DFT results

crystal & symmetry & case & functional & remark & result \\
\hline
diamond-cubic Ge & Fd-3m & Ga on Ge's site, with the pure elements as reservoirs & r2SCAN with HSE06 band edges & an unsure finite-size correction; not checked against measurements & formation energy ΔE$_f$ with the Fermi level at the center of the bandgap -0.19 eV; preferred defect charge q with the electron chemical potential at mid-gap -1 e \\
P42/nmc ZrO$_2$ containing 3.12 cation% Gd, 3.12 cation% Sc and compensating vacancies on 1.56% of O sites & - & fully relaxed Zr$_{30}$GdScO$_{63}$ supercell, one special quasi-random structure & PBEsol & not checked against measurements; 4f levels left out & calculated band gap (counting any defect levels) 3.9 eV \\
amorphous InGaZnO4 & - & O atom (bonded to 1 In, 1 Ga and 2 Zn; 3.36 Å from the defect) at an O vacancy (charge +2; the missing O was bonded to 1 In, 1 Ga and 1 Zn; nearest metals Ga at 2.1 Å, Zn at 2.1 Å, In at 2.5 Å, Ga at 3.0 Å and Zn at 3.4 Å) & r2SCAN & not checked against measurements; a learned potential made the glass; without the cell's charged background, about 0.2 eV higher per unit of positive charge; with the core hole its sign may differ & initial-state oxygen 1s core-electron binding energy minus its mean value in the film without defects 0.27 eV; initial-state contribution to the O 1s binding energy shift, referenced to the same atom with no defect present 0.14 eV \\
pseudomorphic Zr film on Nb(100) & - & - & r2SCAN+rVV10 & this method missed its lab check on wetting & wetting energy per atom for monolayer 1 (relative to unstrained bulk metal, negative if wetting is favorable) -0.69 eV; film growth energy per atom for monolayer 2, referenced to the relaxed bulk metal 0.22 eV; film growth energy per atom for monolayer 3, referenced to the relaxed bulk metal 0.03 eV; Δγ for the first monolayer, bulk-metal reference -1.01 J/m2; E$_b$ per atom at 1 ML vs. free atoms (positive = bound) 6.64 eV; burial energy per atom of the first monolayer, below the substrate's top layer 1.19 eV \\
gas-phase reaction Y(NH2)3 → Y(NH2)2 + NH2 & - & - & ωB97M-V//PBE0-D3(BJ) & not checked against measurements & bond dissociation enthalpy (BDE) at 298 K 414.5 kJ/mol; ΔG (298 K, 1 bar) 366 kJ/mol; ΔG (500 K, 1 bar) 332 kJ/mol; ΔG (700 K, 1 bar) 299 kJ/mol \\
low-cristobalite SiO$_2$(101) with surface Si–CH$_3$ species at an areal density of 4.9 nm⁻² & - & C atom (in C2H6N; bonded to 3 H and N; 4.6 Å above the adsorbate-free surface's top heavy atom; one of 2 alike) of reacted Sn(NMe2)4 (split into C7H21N3Sn (with CH3 from the slab, with no bond to the surface) and C2H6N (on Si)), at a coverage of 0.61/nm² & r2SCAN ΔSCF on r2SCAN+rVV10 geometries & its lab check passed, but had no case like this; other products may be lower & C 1s XPS peak position on a binding-energy scale zeroed at the adsorbate-free surface's vacuum level and calibrated with one measured line 290.95 eV \\
Lu-substituted wurtzite AlN (25% cation-site substitution) & - & fully relaxed Al$_{36}$Lu$_{12}$N$_{48}$ supercell, one special quasi-random structure & r2SCAN+rVV10 & this method missed its lab check & electromechanical coupling factor kt² 13.2 % \\
one Ag atom on free-standing monolayer 1H-WS2 with one S vacancy in the upper face & - & - & rev-vdW-DF2 on r2SCAN+rVV10 geometries & the same calculation in r2SCAN+rVV10 missed its lab check & depth of the deepest binding site below the free-atom energy (positive if bound) 1.99 eV; penetration transition-state energy vs. free atom 4.85 eV; energy of the lowest-energy site referenced to the adatom on the pristine sheet -1.41 eV; transition-state energy for passing through the sheet, relative to an adatom on the pristine sheet 5.42 eV \\
single Ru adatom on fcc Co(111) & - & - & RPBE & - & nearest-neighbor Co distance at the lowest-energy site 2.36 Å; z$_{ad}$ − z$_{top}$(clean) at the lowest-energy site 1.82 Å; net atomic charge from Bader analysis at the most stable site -0.10 e; absolute value of the Hirshfeld-projected spin moment on the adatom, most stable site 2.06 Bohr magnetons; relative energy of the hcp site with respect to the fcc site -0.066 eV \\
Si dangling bond with mixed Ge/O/Si backbonding near the interface of a HfO$_2$/SiO$_2$ stack on Si$_{0.5}$Ge$_{0.5}$(001) pseudomorphic to Si & - & 0.4 Å into the Si0.5Ge0.5 from interface 4, the lower (001) face of Si0.5Ge0.5 against SiO2, total charge +1, reaction: Si-H + H in a bond of the channel → bare Si + H2 & r2SCAN + harmonic transition-state theory & one path at one site in one model; only H's modes are counted; no tunnelling; the same calculation in HSE06 missed its lab check & ratio of forward rate constants for H and D, k$_f$(H)/k$_f$(D), at 125 °C 2.2; ratio of forward rate constants for H and D, k$_f$(H)/k$_f$(D), at 400 °C 1.7; deuterium kinetic isotope effect (k$_H$/k$_D$) for the backward reaction at 125 °C 2.7; deuterium kinetic isotope effect (k$_H$/k$_D$) for the backward reaction at 400 °C 2.2 \\
surface reaction NH$_2$* + O* ⟶ NH* + OH* on the Rh(111) slab & - & - & RPBE//rev-vdW-DF2 & not checked against measurements & energy of reaction with all species adsorbed separately 0.11 eV \\
gas-phase reaction PH2(NiPr2) → PH + HNiPr2 & - & - & CCSD(T)//PBE0-D3(BJ) & not checked against measurements & ΔH$_{rxn}$ at 298 K 189.9 kJ/mol \\
gas-phase dissociative electron attachment e⁻ + SiH3CH2SiH2Me → SiH3CH2SiHCH3 + H⁻ & - & parent molecule: 1,3-disilabutane & B2GP-PLYP-D3(BJ)//ωB97X-D3(BJ) & not checked against measurements & thermodynamic energy threshold E$_{thr}$ at 0 K 3.33 eV \\
cubic ZnS & - & chlorine–vacancy pair moving on the sulfur sublattice, path: the lowest for long-range travel, charge +1 & r2SCAN & a rival form or path lies close; not checked against measurements & ΔV$_m$ (> 0 if the migration barrier rises under compression) 30.2 Å3; dE_m/dε for in-plane biaxial strain, (001) plane (ε > 0 in tension, min. over orientations) -150 meV/%; strain derivative of the migration barrier for biaxial strain in the (001) plane (tensile positive), maximum over orientations -73 meV/%; smallest signed change in migration barrier per unit tensile strain over all orientations, uniaxial stress along [110] -132 meV/%; upper limit over orientations of the slope of hopping barrier versus tensile strain, uniaxial loading along [110] -23 meV/% \\
amorphous In-Zn oxide (In:Zn = 1:3) & - & O atom (neighbours Zn at 1.95 Å (which has 4 O), Zn at 2.07 Å (4 O), Zn at 2.08 Å (4 O), In at 2.11 Å (5 O); 2.44 Å from the defect) at an O vacancy (charge 0; the missing O was bonded to 3 In and 1 Zn; nearest metals In at 2.0 Å, In at 2.0 Å, In at 2.7 Å, Zn at 2.7 Å and Zn at 2.9 Å) & r2SCAN & such values missed their lab check; a learned potential made the glass; it may ionize in a larger cell & oxygen-17 quadrupolar coupling C_Q 2.08 MHz; quadrupolar asymmetry parameter η$_Q$ 0.18 \\
dimer-reconstructed Si(100)-(2×1) surface with each dimer atom capped by one H & - & etch step (*Si)2(*SiH)SiF + H2O(g) → (*Si)(*SiH)SiF(OH) + *SiH (H2O breaking the Si-Si back bond), surface unit cell of 1.18 nm² & r2SCAN+rVV10 & - & ΔE$_{ZPE}$ for the barrier measured from the adsorbed state -0.10 eV; ZPE correction to E$_{TS}$ (referenced to separated reactants) -0.04 eV; ZPE correction to E$_{ads}$ before reaction 0.06 eV; zero-point energy correction to the reaction energy, from separated reactants to product 0.00 eV \\
4H-SiC & P63mc & Al on Si's site next to interstitial H, 4H polytype, charge -1, spin 1/2, on the quasi-cubic site of Si, about Cs symmetry, nucleus: Al with 4 C at 1.97 to 1.99 Å, part of the defect, 2.38 Å from the atom with the most spin & r2SCAN on HSE06 geometries & this charge is never the stable one & quadrupole coupling constant C$_Q$(²⁷Al) -1.25 MHz; atomic spin population (Voronoi partitioning) 0.007 electrons \\
one K atom on suspended single-layer 1H-MoS$_2$ with two adjacent S2 double vacancies, each an empty column & - & - & r2SCAN+rVV10 & not checked against measurements & E$_b$ for penetration through the sheet, from the landing site 5.15 eV \\
cubic NiAl & Pm$\bar{3}$m, No. 221 & tensile loading in the [211] direction, uniaxial stress state & r2SCAN & - & E$_{strain}$ at tensile strain ε = 1% 0.8 meV/atom; E$_{strain}$ at tensile strain ε = 2.5% 4.5 meV/atom; E$_{strain}$ at tensile strain ε = 5% 16.5 meV/atom; E$_{strain}$ at tensile strain ε = 7.5% 34.0 meV/atom; E$_{strain}$ at tensile strain ε = 10% 54.7 meV/atom; E$_{strain}$ at tensile strain ε = 12.5% 78.0 meV/atom \\
amorphous In-Ga-Zn oxide (In:Ga:Zn = 2:2:1) & - & H atom (neighbours Zn at 1.64 Å (which has 3 O), In at 1.93 Å (5 O); nearest O at 2.63 and 2.75 Å) at interstitial H (charge -1; as H on metal; nearest metals Zn at 1.6 Å, In at 1.9 Å, In at 3.0 Å, Zn at 3.3 Å and Zn at 3.3 Å) & r2SCAN & such values missed their lab check, which had only other elements; a learned potential made the glass; usually not the lowest form at this charge; includes a lasting rearrangement of the glass & ²H quadrupole coupling C_Q (eQV_zz/h) 0.056 MHz; quadrupolar asymmetry parameter η$_Q$ 0.42 \\
unimolecular decomposition of ScCl$_3$(NH$_3$)(g) to ScCl$_2$(NH$_3$)(g) and Cl(g) & - & - & CCSD(T)//ωB97X-D3(BJ) & not checked against measurements & 0 K bond dissociation energy 5.48 eV \\
Pca2₁ Hf$_{0.5}$Zr$_{0.5}$O$_2$ with 12.5% Ga on cation sites, compensated by vacancies on 3.12% of O sites & - & zero stress, single Hf$_{14}$Zr$_{14}$Ga$_4$O$_{62}$ SQS, lowest-energy unconstrained switching path found, 32 f.u. reversed & PBEsol & not checked against measurements & ferroelectric switching energy barrier 58.6 meV per formula unit \\
surface reaction Si$_2$H$_6$(ads) + F(ads) → SiH$_3$SiH$_2$(ads) + HF(ads) on Si-terminated hexagonal MoSi$_2$(10$\bar{1}$1) & - & - & harmonic transition-state theory on optB88-vdW//rev-vdW-DF2 & the same calculation in rev-vdW-DF2 missed its lab check on barriers & log10(k$_f$/s⁻¹) at 200 °C, per site at unit coverages -6.1; log10(k$_f$/s⁻¹) at 300 °C, per site at unit coverages -2.9; log10(k$_f$/s⁻¹) at 400 °C, per site at unit coverages -0.7 \\
hydroxylated α-Al2O3(0001), with 15.3 bridging OH per nm² & - & C atom (in C5HF6O2, which has no bond to the surface; bonded to O and 2 C; one of 2 alike) of reacted hexafluoroacetylacetone (enol) (split into C5HF6O2 (with no bond to the surface) and H (on O)), coverage 0.73 per nm² & r2SCAN ΔSCF on r2SCAN+rVV10 geometries & not checked against measurements; other products may be lower & initial-state part of the C 1s shift (relative to C bonded to O and 2 C in gaseous Hhfac, 1.23, 1.43 and 1.54 Å from its heavy neighbours) -1.79 eV \\